DFT results

## [TeO2(C6H4O2)(OH)2]²⁻ anion in water, octahedral, singlet, ligand bound by 2 phenolic O; ligand, in any protonation state: catecholate
ωB97M-V/SMD//B3LYP-D4 with no outer waters results
intrinsic atomic orbital charge on Te: 2.71 e
intrinsic atomic orbital charge on the catecholate ligand: -1.21 e
mean intrinsic atomic orbital charge per hydroxide ligand: -0.55 e
mean intrinsic atomic orbital charge per oxo ligand: -1.2 e
intrinsic atomic orbital charge on the most positive H: 0.394 e